DFT results

LAK + Boltzmann transport with a constant mean free path gives hexagonal tungsten carbide (cell and coordinates from the r²SCAN meta-GGA) (remark: the same calculation in r2SCAN missed its lab check) an ordinary low-field Hall coefficient RH for B ∥ a at 295 K (negative for electrons) of 12.1 ×10⁻¹⁰ m³/C, a 295 K low-field ordinary Hall coefficient (B along c, electrons negative, holes positive) of 18.7 ×10⁻¹⁰ m³/C and a direction-averaged initial slope dρ_H/dB of the ordinary Hall resistivity at 295 K (negative if electron-like) of 14.3 ×10⁻¹⁰ m³/C.
transition-state theory on optB88-vdW//r²SCAN+rVV10 predicts that the reaction O-H* + Ru(PhEt)(Et-chd) → O-Ru(PhEt)(Et-chd·H)* (Ru(PhEt)(Et-chd) = (1-ethyl-1,4-cyclohexadiene)(ethylbenzene)ruthenium) at a full inhibitor layer of (dimethylamino)trimethylsilane (bound by SiMe3(NMe2) + H* → SiC3H9* + C2H7N; 2.8 per nm²) on amorphous SiO2 surface bearing 4.1 OH groups per nm² (surface cell area 1.45 nm², p = 10 Pa) (remark: not checked against measurements; a higher saddle may lie on the way; a spectator ligand has slipped on or left its metal; an unconfirmed saddle; crowded by its periodic images; one patch of a glass that a learned potential made; the slab has a lower form; with estimated vibrations) has an Arrhenius Ea of the reaction from the adsorbed state at 250 °C of 3.71 eV, a log10 of the rate constant from the adsorbed state in s⁻¹ at 250 °C of -22.8 and a log₁₀ of the forward reaction rate per surface site (s⁻¹) at 250 °C, back reaction ignored of -30.1.
HSE06 + Boltzmann transport with a constant mean free path predicts that β-zirconium monosilicide (r2SCAN-relaxed structure, c < a < b) (remark: the same calculation in r2SCAN missed its lab check; a component's sign depends on the scattering that is assumed) has an ordinary low-field Hall coefficient RH for B ∥ a at 295 K (negative for electrons) of -13.2 ×10⁻¹⁰ m³/C, a low-field ordinary Hall constant at 295 K for a field applied along the b direction (positive if hole-like) of -0.350 ×10⁻¹⁰ m³/C, a 295 K low-field ordinary Hall coefficient (B along c, electrons negative, holes positive) of -18.8 ×10⁻¹⁰ m³/C and a direction-averaged initial slope dρ_H/dB of the ordinary Hall resistivity at 295 K (negative if electron-like) of -10.8 ×10⁻¹⁰ m³/C.
r²SCAN+rVV10 predicts that a pseudomorphic Co film on Pt(110) has a biaxial misfit strain relative to fcc (110) at equal atomic volume (tensile positive) of 12.8 %.
rev-vdW-DF2 gives the surface reaction CH3CH(O)CH2NCH* → CH3CH(O)CH2NC* + H* on the Ni-terminated δ-Ni2Si(100) surface (axes b < a < c) (remark: not checked against measurements) a reaction energy at infinite separation of the adsorbed species of 0.27 eV.
CCSD(T)//ωB97X-D3(BJ) predicts that the gas-phase dissociative electron attachment e⁻ + InH2(NMe3) → InH(NMe3) + H⁻ (remark: not checked against measurements) has a thermochemical threshold Eth(0 K) of 0.92 eV.
binary-encounter-Bethe (BEB) theory on Hartree-Fock orbitals with an ωB97M-V threshold gives gaseous Rh(SiH3)(CO)3 (name: tricarbonyl(silyl)rhodium) (remark: not checked against measurements; Hartree-Fock's electronic state may differ from DFT's) a k_ion (Maxwellian electrons, kBT = 2 eV) of 4.8e-16 m³/s, a k_ion (Maxwellian electrons, kBT = 3 eV) of 3.4e-15 m³/s, a k_ion (Maxwellian electrons, kBT = 5 eV) of 2.1e-14 m³/s and a k_ion (Maxwellian electrons, kBT = 10 eV) of 1.1e-13 m³/s.
B2GP-PLYP-D3(BJ)//ωB97X-D3(BJ) predicts that the gas-phase dissociative ionization e⁻ + NiCl2(NMe3) → NiCl(NMe3)⁺ + Cl + 2 e⁻ (remark: not checked against measurements; an electronic state is unsure) has a thermochemical threshold Eth(0 K) of 10.75 eV.